Simulation summary

hybrid DFT (HSE06) gives Cs2RuBr5Cl in I4mm a net magnetization of 0.2 Bohr magnetons per atom.